Calculated properties

the gas-phase oxidative-addition pathway from Pt(PF₃)₃ + CH₄ to PtH(CH₃)(PF₃)₃ was studied in ωB97X-D3(BJ) (remark: the path may end in a higher isomer of the product), where its Hirshfeld partial charge on Pt in the reaction product equals 0.12 e.
the insertion PtCl₂(CO)₂(g) + GeH₂(g) → Pt(GeH₂Cl)Cl(CO)₂(g) was studied in ωB97X-D3(BJ), where its Hirshfeld partial charge on Pt in the reaction product equals 0.20 e and its Hirshfeld partial charge on Ge in the reaction product equals 0.19 e.